First-principles data

Within r2SCAN with HSE06 band edges, the Pd/ZnTe (001) contact (remark: this method failed a lab check: a barrier's change between two contacts on one III–V crystal; this method failed a lab check: a barrier's change between two nitrides or other such compounds on Si or Ge) is found to have an electron injection barrier of 1.26 eV and a hole injection barrier of 0.70 eV.